(B_Al + Sc_Al) pair at the 180° (21-30) DW in wz-AlN, an IDB* with a kink every 2½ cells, whose step moves those kinks, charge 0, defect at (0.333, 0.667, 0) and (-0.333, 0.333, -0.5) of the non-polar parent's cell, one defect per 82 Å² of wall | r2SCAN+rVV10 (remark: not checked against measurements) | domain-wall binding energy of the defect (positive = bound) 0.160 eV | unsigned energy difference of the defect between the two domains 0.096 eV